orthorhombic La2Zn2Ga [No. 65] | r2SCAN meta-GGA | spectral reflectance R(λ) at 450 nm 59 % | spectral reflectance R(λ) at 550 nm 58 % | spectral reflectance R(λ) at 633 nm 58 % | spectral reflectance R(λ) at 650 nm 58 %
hexagonal SrPtZn4 [No. 187] | r2SCAN meta-GGA | spectral reflectance R(λ) at 450 nm 49 % | spectral reflectance R(λ) at 550 nm 63 % | spectral reflectance R(λ) at 633 nm 68 % | spectral reflectance R(λ) at 650 nm 68 %
tetragonal HfNbN [No. 129] | r2SCAN meta-GGA | spectral reflectance R(λ) at 450 nm 32 % | spectral reflectance R(λ) at 550 nm 49 % | spectral reflectance R(λ) at 633 nm 63 % | spectral reflectance R(λ) at 650 nm 64 %
rhombohedral SrCa2Pd6Pt3 [No. 166] | r2SCAN meta-GGA | spectral reflectance R(λ) at 450 nm 54 % | spectral reflectance R(λ) at 550 nm 60 % | spectral reflectance R(λ) at 633 nm 62 % | spectral reflectance R(λ) at 650 nm 62 %
rhombohedral LaPd4CuGa2 [No. 166] | r2SCAN meta-GGA | spectral reflectance R(λ) at 450 nm 47 % | spectral reflectance R(λ) at 550 nm 55 % | spectral reflectance R(λ) at 633 nm 64 % | spectral reflectance R(λ) at 650 nm 65 %
tetragonal CrSiSe2F [No. 123] | r2SCAN meta-GGA | spectral reflectance R(λ) at 450 nm 24 % | spectral reflectance R(λ) at 550 nm 27 % | spectral reflectance R(λ) at 633 nm 39 % | spectral reflectance R(λ) at 650 nm 40 %
cubic FeRuIrGa [No. 216] | r2SCAN meta-GGA | spectral reflectance R(λ) at 450 nm 61 % | spectral reflectance R(λ) at 550 nm 54 % | spectral reflectance R(λ) at 633 nm 55 % | spectral reflectance R(λ) at 650 nm 55 %
tetragonal ScMnRh2 [No. 123] | r2SCAN meta-GGA | spectral reflectance R(λ) at 450 nm 44 % | spectral reflectance R(λ) at 550 nm 48 % | spectral reflectance R(λ) at 633 nm 52 % | spectral reflectance R(λ) at 650 nm 54 %
PtCuSb [Cmce] | r2SCAN meta-GGA | spectral reflectance R(λ) at 450 nm 54 % | spectral reflectance R(λ) at 550 nm 61 % | spectral reflectance R(λ) at 633 nm 65 % | spectral reflectance R(λ) at 650 nm 65 %
SrCo2Ga2B [P4/mmm] | r2SCAN meta-GGA | spectral reflectance R(λ) at 450 nm 40 % | spectral reflectance R(λ) at 550 nm 40 % | spectral reflectance R(λ) at 633 nm 38 % | spectral reflectance R(λ) at 650 nm 39 %
monoclinic Y3Pt4Zn2 [No. 12] | r2SCAN meta-GGA | spectral reflectance R(λ) at 450 nm 48 % | spectral reflectance R(λ) at 550 nm 49 % | spectral reflectance R(λ) at 633 nm 53 % | spectral reflectance R(λ) at 650 nm 54 %
orthorhombic RhAuAl2 [No. 38] | r2SCAN meta-GGA | spectral reflectance R(λ) at 450 nm 50 % | spectral reflectance R(λ) at 550 nm 55 % | spectral reflectance R(λ) at 633 nm 56 % | spectral reflectance R(λ) at 650 nm 57 %
tetragonal ordered LaAu2In0.5Al1.5 [No. 115] | r2SCAN meta-GGA | spectral reflectance R(λ) at 450 nm 46 % | spectral reflectance R(λ) at 550 nm 58 % | spectral reflectance R(λ) at 633 nm 55 % | spectral reflectance R(λ) at 650 nm 56 %
tetragonal Ba2Ag4InGe3 [No. 115] | r2SCAN meta-GGA | spectral reflectance R(λ) at 450 nm 37 % | spectral reflectance R(λ) at 550 nm 44 % | spectral reflectance R(λ) at 633 nm 58 % | spectral reflectance R(λ) at 650 nm 60 %
tetragonal FeRhIr2 [No. 123] | r2SCAN meta-GGA | spectral reflectance R(λ) at 450 nm 72 % | spectral reflectance R(λ) at 550 nm 73 % | spectral reflectance R(λ) at 633 nm 74 % | spectral reflectance R(λ) at 650 nm 74 %
tetragonal Ru2AlGe [No. 123] | r2SCAN meta-GGA | spectral reflectance R(λ) at 450 nm 45 % | spectral reflectance R(λ) at 550 nm 36 % | spectral reflectance R(λ) at 633 nm 28 % | spectral reflectance R(λ) at 650 nm 26 %
orthorhombic SrNiIn4 [No. 63] | r2SCAN meta-GGA | spectral reflectance R(λ) at 450 nm 61 % | spectral reflectance R(λ) at 550 nm 64 % | spectral reflectance R(λ) at 633 nm 67 % | spectral reflectance R(λ) at 650 nm 68 %
hexagonal Hf4GaSnC2 [No. 187] | r2SCAN meta-GGA | spectral reflectance R(λ) at 450 nm 47 % | spectral reflectance R(λ) at 550 nm 47 % | spectral reflectance R(λ) at 633 nm 53 % | spectral reflectance R(λ) at 650 nm 54 %
orthorhombic Hf6RuZn5 [No. 65] | r2SCAN meta-GGA | spectral reflectance R(λ) at 450 nm 55 % | spectral reflectance R(λ) at 550 nm 56 % | spectral reflectance R(λ) at 633 nm 56 % | spectral reflectance R(λ) at 650 nm 56 %
orthorhombic Ti3C2 [No. 70] | r2SCAN meta-GGA | spectral reflectance R(λ) at 450 nm 40 % | spectral reflectance R(λ) at 550 nm 42 % | spectral reflectance R(λ) at 633 nm 46 % | spectral reflectance R(λ) at 650 nm 47 %
tetragonal Mn2CoAu [No. 123] | r2SCAN meta-GGA | spectral reflectance R(λ) at 450 nm 49 % | spectral reflectance R(λ) at 550 nm 54 % | spectral reflectance R(λ) at 633 nm 51 % | spectral reflectance R(λ) at 650 nm 52 %
Hf5TiIn2 [I4/mmm] | r2SCAN meta-GGA | spectral reflectance R(λ) at 450 nm 47 % | spectral reflectance R(λ) at 550 nm 55 % | spectral reflectance R(λ) at 633 nm 55 % | spectral reflectance R(λ) at 650 nm 55 %
hexagonal Ti5Si3O [No. 193] | r2SCAN meta-GGA | spectral reflectance R(λ) at 450 nm 49 % | spectral reflectance R(λ) at 550 nm 52 % | spectral reflectance R(λ) at 633 nm 52 % | spectral reflectance R(λ) at 650 nm 53 %
tetragonal Zr2Pt9Au [No. 123] | r2SCAN meta-GGA | spectral reflectance R(λ) at 450 nm 57 % | spectral reflectance R(λ) at 550 nm 65 % | spectral reflectance R(λ) at 633 nm 62 % | spectral reflectance R(λ) at 650 nm 62 %
trigonal LaPdPt2Si2 [No. 164] | r2SCAN meta-GGA | spectral reflectance R(λ) at 450 nm 40 % | spectral reflectance R(λ) at 550 nm 47 % | spectral reflectance R(λ) at 633 nm 59 % | spectral reflectance R(λ) at 650 nm 61 %
rhombohedral AgSn2Bi [No. 166] | r2SCAN+rVV10 | spectral reflectance R(λ) at 450 nm 78 % | spectral reflectance R(λ) at 550 nm 85 % | spectral reflectance R(λ) at 633 nm 86 % | spectral reflectance R(λ) at 650 nm 86 %
tetragonal CrPt2Cu [No. 123] | r2SCAN meta-GGA | spectral reflectance R(λ) at 450 nm 61 % | spectral reflectance R(λ) at 550 nm 63 % | spectral reflectance R(λ) at 633 nm 64 % | spectral reflectance R(λ) at 650 nm 65 %
tetragonal CaSc3Ga4 [No. 123] | r2SCAN meta-GGA | spectral reflectance R(λ) at 450 nm 60 % | spectral reflectance R(λ) at 550 nm 57 % | spectral reflectance R(λ) at 633 nm 55 % | spectral reflectance R(λ) at 650 nm 55 %
rhombohedral LaAu9Sn2 [No. 166] | r2SCAN meta-GGA | spectral reflectance R(λ) at 450 nm 55 % | spectral reflectance R(λ) at 550 nm 58 % | spectral reflectance R(λ) at 633 nm 58 % | spectral reflectance R(λ) at 650 nm 59 %
Sc2Mg2Pd3 [R-3m] | r2SCAN meta-GGA | spectral reflectance R(λ) at 450 nm 42 % | spectral reflectance R(λ) at 550 nm 51 % | spectral reflectance R(λ) at 633 nm 65 % | spectral reflectance R(λ) at 650 nm 66 %
hexagonal Y3IrIn5 [No. 189] | r2SCAN meta-GGA | spectral reflectance R(λ) at 450 nm 52 % | spectral reflectance R(λ) at 550 nm 48 % | spectral reflectance R(λ) at 633 nm 51 % | spectral reflectance R(λ) at 650 nm 51 %
tetragonal CaCo2Ga2 [No. 139] | r2SCAN meta-GGA | spectral reflectance R(λ) at 450 nm 54 % | spectral reflectance R(λ) at 550 nm 55 % | spectral reflectance R(λ) at 633 nm 54 % | spectral reflectance R(λ) at 650 nm 56 %